When the Si-O pair (Si on Ir's site and O off-centre on a vacant Ir site) in Ir in Fm-3m (108-site supercell, 4.26 Å apart, on lattice sites 4.72 Å apart, sharing 1 host neighbour, O beside 3 Ir) is calculated with PBEsol on rescaled r²SCAN geometries (remark: the same calculation in r2SCAN missed its lab check on indium's pairs in Cu and Ag; may include binding to the vacancy beside O; the interaction reaches far, so further shells and periodic images may matter), the E_bind (> 0 attractive, < 0 repulsive) is 0.083 eV.
When the Ni-P pair (Ni on Cu's site and P on Cu's site) in Cu in Fm-3m (108-site supercell) is calculated with RPBE on rescaled r²SCAN geometries (remark: the same calculation in r2SCAN missed its lab check on indium's pairs in Cu and Ag), the binding energy E_b in the most energetically favorable arrangement identified (positive values indicate attraction) is 0.133 eV.